First-principles data

Calculations on YMgAl$_{4}$ [No. 71] with r²SCAN yield an average Bader charge of Y of 1.40 e, an average Bader charge of Mg of 1.51 e and an average Bader charge of Al of -0.73 e.